Computed values

the gas-phase reaction TeH(SiMe3) → TeH + SiMe3 by a collision-limit estimate on r²SCAN-D4//PBE0-D3(BJ) (remark: not checked against measurements; spin-orbit coupling is treated only roughly) -> log10 k$_∞$ (s⁻¹), upper bound, 200 °C -12.6, log10 k$_∞$ (s⁻¹), upper bound, 300 °C -7.4, log10 k$_∞$ (s⁻¹), upper bound, 400 °C -3.8
CNH$_2$(a) → NH$_2$(a) + C(a), TaSi$_2$(10$\bar{1}$2), Si termination by optB88-vdW//rev-vdW-DF2 (remark: not checked against measurements; the surface itself rearranges) -> reaction energy at infinite separation of the adsorbed species -0.54 eV
surface reaction cyclo[C(CH$_2$CH$_3$)(SiI)CHCHCHCH](ads) → EtCp(ads) + SiI(ads) on Ru/Si-terminated RuSi(110) (CsCl structure) by harmonic transition-state theory on RPBE//rev-vdW-DF2 -> log₁₀ of the forward rate constant k$_f$ (s⁻¹) at 200 °C 7.5, log₁₀ of the forward rate constant k$_f$ (s⁻¹) at 300 °C 8.6, log₁₀ of the forward rate constant k$_f$ (s⁻¹) at 400 °C 9.4, log10 of the reverse rate constant in s⁻¹ at 300 °C, per site at unit coverages 8.4
gas-phase reaction CuCp(C2Me2) → CuCp + butyne, C2Me2: 2-butyne, butyne: 2-butyne by a collision-limit estimate on ωB97M(2)//PBE0-D3(BJ) (remark: not checked against measurements) -> log10 k$_∞$ (s⁻¹), upper bound, 200 °C -3.8, log10 k$_∞$ (s⁻¹), upper bound, 300 °C -0.2, log10 k$_∞$ (s⁻¹), upper bound, 400 °C 2.4
second Si–N cleavage intermediate of Si(NHSiH$_3$)(NH$_2$)$_2$-NHSiH$_3$ (SiN_x cluster model) in water with HF$_2$⁻ as the attacking species, 3 further explicit waters, etchant at 1 mol/L, associative path; at this point: adduct by B3LYP-D4/C-PCM -> Si-N bond distance (bond to the leaving group) 1.840 angstrom, silicon–fluorine distance in the new bond 1.733 angstrom, angle subtended at the central atom by the added group and the leaving group 90 °
gas-phase protolysis ScCp3 + HCOOH → Sc(HCOO)Cp2 + CpH by ωB97M-V//ωB97X-D3(BJ) -> κ$_{Eckart}$ (highest TS, 100 °C) 1, κ$_{Eckart}$ (highest TS, 200 °C) 1, κ$_{Eckart}$ (highest TS, 300 °C) 1, κ$_{Eckart}$ (highest TS, 400 °C) 1
P–O scission by HF(aq) in PO(OH)$_2$-OPO(OH)$_2$ (PSG cluster model), 3 extra explicit H2O, [etchant] = 1 M, associative pathway by ωB97M-V/SMD//B3LYP-D4 (remark: this method missed its lab check) -> ΔE$_{el}$(separated reactants → product complex) -111.6 kJ mol⁻¹
amorphous In-Ga-O with In:Ga = 1:2, O atom (bonded to 1 In and 2 Ga; 3.90 Å from the defect) at an O vacancy (charge +2; the missing O was bonded to 1 In and 2 Ga; nearest metals In at 1.9 Å, Ga at 2.0 Å, Ga at 2.1 Å, In at 3.3 Å and In at 3.4 Å) by LAK on r²SCAN geometries (remark: such values missed their lab check; a learned potential made the glass; includes a lasting rearrangement of the glass) -> NQCC C_Q for ¹⁷O 5.47 MHz
amorphous In-Ga-Zn oxide (In:Ga:Zn = 2:1:1), O atom (bonded to 4 In; 2.86 Å from the defect) at interstitial H (charge -1; as H on metal; nearest metals Ga at 1.9 Å, In at 2.0 Å, Zn at 2.5 Å, In at 3.0 Å and In at 3.1 Å) by r2SCAN meta-GGA (remark: such values missed their lab check; a learned potential made the glass; usually not the lowest form at this charge) -> NQCC C_Q for ¹⁷O 2.24 MHz, asymmetry η$_Q$ of the quadrupole coupling tensor 0.72
CH$_3$C(CH$_2$)N on the Co/Si-terminated (100) surface of CoSi by optB88-vdW//rev-vdW-DF2 (remark: the same calculation in rev-vdW-DF2 missed its lab check) -> formation energy referenced to gas-phase CH$_4$, NH$_3$ and H$_2$ 2.46 eV
Al$_{0.75}$Sc$_{0.25}$N in the wurtzite structure with 2.08% of its cations and 2.08% of its nitrogen atoms removed to form compensating vacancies, stress-free, Al$_{35}$Sc$_{12}$N$_{47}$ SQS supercell, one configuration, monodomain by r2SCAN meta-GGA -> e$_{33}$ 2.40 C m⁻², e$_{31}$ -0.60 C m⁻², e$_{15}$ -0.21 C m⁻², piezoelectric modulus e$_{31}$,f of a laterally clamped film -1.90 C m⁻²
gas-phase reaction GaCl2(NEt2) → GaCl(NEt2) + Cl by CCSD(T)//PBE0-D3(BJ) (remark: not checked against measurements) -> bond-breaking enthalpy at 298 K 423.3 kJ mol⁻¹
reaction Ni(tmeda)* + O* → Ni(CH3N(CH3)CH2CHN(CH3)CH3)* + OH* on Ni(111), tmeda: tetramethylethylenediamine by optB88-vdW//rev-vdW-DF2 (remark: the same calculation in rev-vdW-DF2 missed its lab check; a lower minimum lies just before the saddle) -> barrier height from the separately adsorbed reactants 1.78 eV
monoanion [PdCl$_2$(OH)(H$_2$O)]⁻ in water solution, four-coordinate square planar, total spin 0 by ωB97M-V/SMD//B3LYP-D4 with no outer waters -> highest occupied orbital eigenvalue ε$_H$ -9.095 eV, LUMO energy (may be a diffuse state) 0.002 eV, solvation energy ΔE$_{solv}$ in implicit solvent -271.8 kJ mol⁻¹, dipole moment about the center of mass 8.57 D
slab model of the orthorhombic Pca21 Hf$_{0.5}$Zr$_{0.5}$O$_2$ (100) surface (free-standing, 8 cation layers), polar axis [001], Hf planes alternating with Zr planes, O → 2 F substitution at a coverage of 2 per 26 Å² on each surface by r²SCAN+rVV10 (remark: not checked against measurements) -> cation Bader charge averaged over cation layer 7 (layer 1 at the positive polar face) 2.67 e, cation Bader charge averaged over cation layer 8 (layer 1 at the positive polar face) 2.76 e
gas-phase dissociative ionization e⁻ + Mo(dmae)2 → Mo(dmae) + dmae⁺ (rearranged) + 2 e⁻, dmae: 2-dimethylaminoethoxo by ωB97M-V//ωB97X-D3(BJ) (remark: not checked against measurements; a ground state's spin is unsure) -> minimum energy thermochemically required for the reaction at 0 K 9.99 eV
CoSi$_2$ (Fm$\bar{3}$m), 1/2[1$\bar{1}$0](111) slip, glide-plane interlayer distance 1.49 Å, biaxially compressed by 2% parallel to the slip plane by PBEsol on r²SCAN geometries (remark: not checked against measurements) -> unstable stacking energy, atoms relaxed laterally as well as along the fault normal 1626 mJ/m²
gas-phase abstraction Ru(chd)(CO)3 + OH → Ru(cyclo[CH2CHCHCHCHCH])(CO)3 + H2O, chd: 1,3-cyclohexadiene by PBE0-D3(BJ)//ωB97X-D3(BJ) (remark: the same calculation in ωB97M-V missed its lab check on transition metals' reaction enthalpies) -> heat of reaction ΔH at 298 K -125.3 kJ mol⁻¹
hydroxylated α-cristobalite SiO$_2$(101) (4.9 OH/nm², single silanols), etch step (*O)3SiBr + HCl(g) → (*O)2SiBrCl + *OH (HCl breaking the Si-O back bond), 1.63 nm² supercell by r²SCAN+rVV10 -> Si-Cl distance at the transition state (a bond that the reaction forms) 2.25 Å, O-H distance at the transition state (a bond that the reaction forms) 0.98 Å, chlorine–hydrogen separation in the transition state for the bond that breaks 2.12 angstrom, silicon–oxygen separation in the transition state for the bond that breaks 1.90 angstrom
wurtzite AlN containing 33.3 at.% yttrium relative to total cations, (0001)-oriented film at +3% biaxial strain, single Al$_{32}$Y$_{16}$N$_{48}$ special quasirandom structure by DFT-LDA (remark: the same calculation in r2SCAN+rVV10 missed its lab check) -> k_t² 22.8 %
bare monoclinic HfO2(-111), one impact of a neutral 25 eV H atom, incident along the normal, aimed at a point 0.1 Å from the highest Hf atom, on a line that passes 1.69 Å from O at the top and 0.10 Å from Hf 0.9 Å below the top, slab at 0 K, at the moment of the greatest force on the projectile by r²SCAN+rVV10 on r²SCAN geometries (remark: not checked against measurements; one trajectory, not a mean) -> potential energy with respect to the substrate at rest and the projectile at infinite separation 24.37 eV
zinc-blende GaSb (F-43m), B on Sb's site, charge -2, no free-carrier scattering, 1e20 defects/cm³ by r²SCAN + T-matrix and Boltzmann transport (remark: this method missed its lab check on dopants that give free carriers; the defect's scattering is probably a little low) -> thermal conductivity (lattice part, 200 K) 30.9 W/(m·K), thermal conductivity (lattice part, 400 K) 17.5 W/(m·K), thermal conductivity (lattice part, 600 K) 11.9 W/(m·K)
clean (100) surface of TiN, benzenethiol adsorbed, 1.16 nm² surface unit cell by r²SCAN+rVV10 (remark: not checked against measurements) -> molecular adsorption energy (negative if bound) -1.20 eV
rutile TiO2 (P42/mnm), Cu on Ti's site, charge -1, spin 1, about D2h symmetry, nucleus: O with 2 Ti at 1.91 to 1.92 Å and 1 Cu at 1.99 Å, 1.99 Å from the atom with the most spin, mean of 2 alike by r²SCAN on HSE06 geometries -> ¹⁷O C$_Q$ -3.95 MHz, spin-up minus spin-down electron count in the atom's Voronoi cell 0.115 electrons
gas-phase dissociation AsH2(OMe)⁻ → AsH2 + OCH3⁻ by ωB97M-V//ωB97X-D3(BJ) (remark: not checked against measurements; the ion is at best metastable) -> dissociation energy at 0 K 0.91 eV
hcp Ru(0001) / C40 TaSi2(0001) junction, bottom-up, matched 3:1 in-plane cells, ≤ 1% lattice strain, aligned close-packed directions by PBEsol + spin-orbit coupling + Landauer transport (remark: the same calculation in r2SCAN missed its lab check on sharp joins of pure metals; an idealized interface) -> resistance-area product 3.20 fΩ m², mean reflection coefficient for electrons arriving from the bottom Ru layer 87.7 %, R̄ for electrons incident from the upper TaSi$_2$ 41.4 %, conductance per area from the Landauer formula 0.2017 ×10¹⁵ S/m²
dissociative ionization of gaseous IrOCl2 into IrCl2 + O⁺ + 2 e⁻ by electron impact by ωB97M-V//ωB97X-D3(BJ) (remark: not checked against measurements) -> minimum energy thermochemically required for the reaction at 0 K 17.78 eV
gas-phase ion-pair formation e⁻ + 2-C5F8 → CF3CCCF2⁻ + CF3⁺ + e⁻, parent molecule: octafluoro-2-pentyne by PBE0-D3(BJ)//ωB97X-D3(BJ) (remark: not checked against measurements) -> minimum energy thermochemically required for the reaction at 0 K 10.26 eV
gas-phase reaction ZnCl(O2CH) → ZnHCl + CO2 by ωB97M-V//PBE0-D3(BJ) (remark: not checked against measurements) -> heat of reaction at 298 K (ΔH, negative if exothermic) 49.3 kJ mol⁻¹, Gibbs free energy of reaction at 298 K and 1 bar 10 kJ mol⁻¹, Gibbs free energy of reaction at 500 K and 1 bar -18 kJ mol⁻¹, Gibbs free energy of reaction at 700 K and 1 bar -46 kJ mol⁻¹
Ge-doped layered hexagonal Zn$_{0.67}$Mg$_{0.33}$O with charge-compensating cation vacancies (Ge on 2.08%, vacancies on 2.08% of cation sites), layers held flat, 0 GPa, Zn$_{30}$Mg$_{16}$GeO$_{48}$ quasirandom supercell, single configuration by HSE06 on r²SCAN+rVV10 geometries (remark: not checked against measurements) -> total energy difference with respect to the wurtzite phase 48.3 meV per formula unit
chlorine-passivated silicon (001) 2×1 surface with one buried C atom just under the reaction site, reaction H(g) + Cl* → HCl(g) (abstraction by a radical) at a surface Si atom, surface cell area 2.36 nm² by HSE06-D3(BJ)//r²SCAN+rVV10 with a CCSD(T) cluster correction (remark: not checked against measurements) -> adsorption energy prior to reaction, negative for binding -0.02 eV, reaction energy after desorption of the gaseous product, relative to the separated reactants -0.31 eV, product-complex energy relative to the separated reactants (products adsorbed, not yet desorbed) -0.53 eV, E$_{des}$ of the gaseous product 0.21 eV
β-Si$_3$N$_4$, hydrogen–boron complex (H$_\text{i}$–B$_\text{Si}$), overall spin moment 1 μB when the defect charge is -1, 0 μB when it is -2, metastable arrangement when it is -1 by r2SCAN meta-GGA (remark: it has rearranged away from the named sites; one charge is never the lowest (negative U); the pair isn't bound at some charges; such values missed their lab check) -> luminescence band width at 0 K for capture of an electron by the defect with charge -1 0.67 eV